Calculated properties

O vacancy with added H near the interface of monoclinic HfO$_2$(001) on amorphous SiO$_2$, at a depth of 0.5 Å in monoclinic HfO$_2$ from interface 2 by DFT (r2SCAN) (remark: one site in one model; includes a wider rearrangement of the stack; not checked against measurements) → binding energy (positive if bound) relative to interstitial H 3.2 Å into the amorphous SiO2 (Fermi level at mid-gap of monoclinic HfO2) 0.45 eV